DFT results

Calculations on NiCp(NO) adsorbed on Al/Ni-terminated NiAl(110) precovered with 12.8 Al per nm² (0.94 nm² cell) with RPBE//rev-vdW-DF2 (remark: the same calculation in rev-vdW-DF2 missed its lab check on clean surfaces; the surface itself rearranges; it binds differently on the clean surface) yield a ΔΔE_ads vs. clean surface (positive = weaker binding) of -1.20 eV. With optB86b-vdW on r2SCAN geometries, we obtain for Re diffusion via vacancies in cubic RuTi in No. 221 (on Ti's site, paired with a vacancy of Ti, rich limits set by the pure elements or spontaneous vacancies, ignoring other compounds) (remark: the same calculation in r2SCAN missed its lab check; may not be converged with the cell's size; diffusion in real samples may be far faster) an activation energy of diffusion with equilibrium vacancies, Ru-rich of 5.24 eV and an activation energy of diffusion with equilibrium vacancies, Ti-rich of 6.77 eV. With DFT (r2SCAN), we obtain for an O atom (bonded to 3 In and 1 Zn; 3.01 Å from the defect) at an O vacancy (charge 0; the missing O was bonded to 2 In, 1 Ga and 1 Zn; nearest metals Ga at 1.5 Å, In at 2.1 Å, In at 2.6 Å, Zn at 2.9 Å and Zn at 3.0 Å) in amorphous InGaZnO_x (In/Ga/Zn molar ratio 3/2/1) (remark: such values missed their lab check; a learned potential made the glass; the sign means little, as η is near 1) a ¹⁷O quadrupole coupling constant (C_Q) of 2.87 MHz and a quadrupolar asymmetry of 0.91. Calculations on a surface O atom (bonded to Ga and In, and to Ta of the adsorbate; 0.6 Å below the adsorbate-free surface's top heavy atom) beside the adsorbed product of the step O-H* + O-Ta(NMe2)4* → (O)2Ta(NMe2)3* + HNMe2 (earlier: Ta(NMe2)5 binds at O-H and loses NMe2 as HNMe2) on amorphous InGaZnO4 with 6.9 OH per nm² (coverage 0.86 per nm²) with r2SCAN ΔSCF on r2SCAN+rVV10 geometries (remark: its lab check passed, but had no case like this; one small patch, and a learned potential made the glass; the surface is metastable, as it has a lower form; the product may have lower forms) yield an O 1s binding energy (referenced to the vacuum level of the adsorbate-free surface, calibrated to one measured line) of 535.51 eV, an O 1s binding energy shift relative to the substrate peak of 0.96 eV, an initial-state contribution to the O 1s core-level shift relative to the substrate peak of 0.83 eV and a final-state contribution to the O 1s core-level shift relative to the substrate peak of 0.13 eV.